Calculated properties

Calculations on NbRh3 (Pm-3m) (r2SCAN structure) with PBEsol + Boltzmann transport with a constant mean free path (remark: the same calculation in r2SCAN missed its lab check) yield an initial slope dρ_H/dB of the ordinary Hall resistivity at 295 K (negative if electron-like) of 0.955 ×10⁻¹⁰ m³/C.
Calculations on SrSn (Cmcm) (axes c < a < b) with PBEsol + Boltzmann transport with electron-phonon scattering (remark: the same calculation in r2SCAN missed its lab check on Hall coefficients for a constant mean free path; so anisotropic that a polycrystal's value can lie far from the mean) yield an ordinary RH at 295 K (H ∥ a, low-field limit, negative if electron-like) of -11.4 ×10⁻¹⁰ m³/C, an ordinary RH at 295 K (H ∥ b, low-field limit, negative if electron-like) of 9.57 ×10⁻¹⁰ m³/C, a 295 K low-field ordinary Hall coefficient (B along c, electrons negative, holes positive) of 2.16 ×10⁻¹⁰ m³/C and an orientationally averaged weak-field ordinary Hall coefficient at 295 K of 0.100 ×10⁻¹⁰ m³/C.
With r2SCAN+SOC + Boltzmann transport with a constant mean free path, we obtain for KIn4 (I4/mmm) (r2SCAN structure) (remark: the same calculation in r2SCAN missed its lab check; the mean Hall coefficient's sign depends on the scattering that is assumed; so anisotropic that a polycrystal's value can lie far from the mean) an ordinary RH at 295 K (H ∥ a, low-field limit, negative if electron-like) of 2.07 ×10⁻¹⁰ m³/C, a 295 K low-field ordinary Hall coefficient (B along c, electrons negative, holes positive) of 3.29 ×10⁻¹⁰ m³/C and an orientationally averaged weak-field ordinary Hall coefficient at 295 K of 2.48 ×10⁻¹⁰ m³/C.
With r2SCAN+SOC + Boltzmann transport with a constant mean free path, we obtain for Y2AlGe3 (Pnma) (r2SCAN structure, axes b < a < c) (remark: the same calculation in r2SCAN missed its lab check; a component's sign depends on the scattering that is assumed; so anisotropic that a polycrystal's value can lie far from the mean) an ordinary RH at 295 K (H ∥ a, low-field limit, negative if electron-like) of -6.10 ×10⁻¹⁰ m³/C, an ordinary RH at 295 K (H ∥ b, low-field limit, negative if electron-like) of -1.17 ×10⁻¹⁰ m³/C, a 295 K low-field ordinary Hall coefficient (B along c, electrons negative, holes positive) of 6.42 ×10⁻¹⁰ m³/C and an orientationally averaged weak-field ordinary Hall coefficient at 295 K of -0.284 ×10⁻¹⁰ m³/C.
Calculations on YAgPb (P-62m) (r2SCAN structure) with LAK + Boltzmann transport with a constant mean free path (remark: the same calculation in r2SCAN missed its lab check; so anisotropic that a polycrystal's value can lie far from the mean) yield an ordinary RH at 295 K (H ∥ a, low-field limit, negative if electron-like) of -53.1 ×10⁻¹⁰ m³/C, a 295 K low-field ordinary Hall coefficient (B along c, electrons negative, holes positive) of 114 ×10⁻¹⁰ m³/C and an orientationally averaged weak-field ordinary Hall coefficient at 295 K of 2.63 ×10⁻¹⁰ m³/C.
Calculations on MgGa2 (P6_3/mmc) (r2SCAN structure) with r2SCAN + Boltzmann transport with a constant relaxation time (remark: this method missed its lab check on Hall coefficients for a constant mean free path) yield an ordinary RH at 295 K (H ∥ a, low-field limit, negative if electron-like) of -2.73 ×10⁻¹⁰ m³/C, a 295 K low-field ordinary Hall coefficient (B along c, electrons negative, holes positive) of -1.57 ×10⁻¹⁰ m³/C and an orientationally averaged weak-field ordinary Hall coefficient at 295 K of -2.35 ×10⁻¹⁰ m³/C.
Calculations on Bi4I (C2/m) (r2SCAN structure, axes b < c < a) with LAK + Boltzmann transport with a constant mean free path (remark: the same calculation in r2SCAN missed its lab check; without dispersion, so weakly bound layers or chains may lie too far apart; the mean Hall coefficient's sign depends on the scattering that is assumed; so anisotropic that a polycrystal's value can lie far from the mean) yield an orientationally averaged weak-field ordinary Hall coefficient at 295 K of 20.4 ×10⁻¹⁰ m³/C.
With r2SCAN+SOC + Boltzmann transport with a constant relaxation time, we obtain for Bi5Cu4S10 (C2/m) (r2SCAN structure, axes b < c < a) (remark: the same calculation in r2SCAN missed its lab check on Hall coefficients for a constant mean free path; a component's sign depends on the scattering that is assumed; so anisotropic that a polycrystal's value can lie far from the mean) an orientationally averaged weak-field ordinary Hall coefficient at 295 K of 4.88 ×10⁻¹⁰ m³/C.
With HSE06 + Boltzmann transport with a constant mean free path, we obtain for Chevrel phase LuMo6S8 (r2SCAN structure) (remark: the same calculation in r2SCAN missed its lab check; so anisotropic that a polycrystal's value can lie far from the mean) an ordinary RH at 295 K (H ∥ a, low-field limit, negative if electron-like) of 12.8 ×10⁻¹⁰ m³/C, a 295 K low-field ordinary Hall coefficient (B along c, electrons negative, holes positive) of 21.6 ×10⁻¹⁰ m³/C and an orientationally averaged weak-field ordinary Hall coefficient at 295 K of 15.7 ×10⁻¹⁰ m³/C.
Calculations on LaNi9Si2 (I4_1/amd) (r2SCAN structure) with LAK + Boltzmann transport with a constant mean free path (remark: the same calculation in r2SCAN missed its lab check; so anisotropic that a polycrystal's value can lie far from the mean) yield an ordinary RH at 295 K (H ∥ a, low-field limit, negative if electron-like) of 1.55 ×10⁻¹⁰ m³/C, a 295 K low-field ordinary Hall coefficient (B along c, electrons negative, holes positive) of -4.48 ×10⁻¹⁰ m³/C and an orientationally averaged weak-field ordinary Hall coefficient at 295 K of -0.460 ×10⁻¹⁰ m³/C.
Calculations on Nb4AlC3 MAX phase (r2SCAN structure) with r2SCAN + Boltzmann transport with a constant relaxation time (remark: this method missed its lab check on Hall coefficients for a constant mean free path; so anisotropic that a polycrystal's value can lie far from the mean) yield an ordinary RH at 295 K (H ∥ a, low-field limit, negative if electron-like) of -7.90 ×10⁻¹⁰ m³/C, a 295 K low-field ordinary Hall coefficient (B along c, electrons negative, holes positive) of -3.82 ×10⁻¹⁰ m³/C and an orientationally averaged weak-field ordinary Hall coefficient at 295 K of -6.54 ×10⁻¹⁰ m³/C.
Calculations on CaRh2Si2 (I4/mmm) (r2SCAN structure) with r2SCAN + Boltzmann transport with a constant relaxation time (remark: this method missed its lab check on Hall coefficients for a constant mean free path; the mean Hall coefficient's sign depends on the scattering that is assumed) yield an ordinary RH at 295 K (H ∥ a, low-field limit, negative if electron-like) of 3.43 ×10⁻¹⁰ m³/C, a 295 K low-field ordinary Hall coefficient (B along c, electrons negative, holes positive) of -0.207 ×10⁻¹⁰ m³/C and an orientationally averaged weak-field ordinary Hall coefficient at 295 K of 2.22 ×10⁻¹⁰ m³/C.
Calculations on InTaS2 (P6_3/mmc) (r2SCAN structure) with PBEsol + Boltzmann transport with a constant mean free path (remark: the same calculation in r2SCAN missed its lab check; without dispersion, so weakly bound layers or chains may lie too far apart; so anisotropic that a polycrystal's value can lie far from the mean) yield an ordinary RH at 295 K (H ∥ a, low-field limit, negative if electron-like) of 4.24 ×10⁻¹⁰ m³/C, a 295 K low-field ordinary Hall coefficient (B along c, electrons negative, holes positive) of -3.75 ×10⁻¹⁰ m³/C and an orientationally averaged weak-field ordinary Hall coefficient at 295 K of 1.58 ×10⁻¹⁰ m³/C.
Calculations on AuTl2 (I4/mcm) (r2SCAN structure) with HSE06 + Boltzmann transport with a constant mean free path (remark: the same calculation in r2SCAN missed its lab check) yield an ordinary RH at 295 K (H ∥ a, low-field limit, negative if electron-like) of -2.54 ×10⁻¹⁰ m³/C, a 295 K low-field ordinary Hall coefficient (B along c, electrons negative, holes positive) of -1.24 ×10⁻¹⁰ m³/C and an orientationally averaged weak-field ordinary Hall coefficient at 295 K of -2.10 ×10⁻¹⁰ m³/C.
With r2SCAN+SOC + Boltzmann transport with a constant relaxation time, we obtain for CaPtGe (Pnma) (r2SCAN structure, axes b < a < c) (remark: the same calculation in r2SCAN missed its lab check on Hall coefficients for a constant mean free path; a component's sign depends on the scattering that is assumed) an ordinary RH at 295 K (H ∥ a, low-field limit, negative if electron-like) of 6.24 ×10⁻¹⁰ m³/C, an ordinary RH at 295 K (H ∥ b, low-field limit, negative if electron-like) of -1.44 ×10⁻¹⁰ m³/C, a 295 K low-field ordinary Hall coefficient (B along c, electrons negative, holes positive) of -0.348 ×10⁻¹⁰ m³/C and an orientationally averaged weak-field ordinary Hall coefficient at 295 K of 1.49 ×10⁻¹⁰ m³/C.
Calculations on NaBa2O (Cmme) (r2SCAN structure, axes a < c < b) with PBEsol + Boltzmann transport with a constant mean free path (remark: the same calculation in r2SCAN missed its lab check; without dispersion, so weakly bound layers or chains may lie too far apart) yield an ordinary RH at 295 K (H ∥ a, low-field limit, negative if electron-like) of 6.63 ×10⁻¹⁰ m³/C, an ordinary RH at 295 K (H ∥ b, low-field limit, negative if electron-like) of -9.01 ×10⁻¹⁰ m³/C, a 295 K low-field ordinary Hall coefficient (B along c, electrons negative, holes positive) of -5.27 ×10⁻¹⁰ m³/C and an orientationally averaged weak-field ordinary Hall coefficient at 295 K of -2.55 ×10⁻¹⁰ m³/C.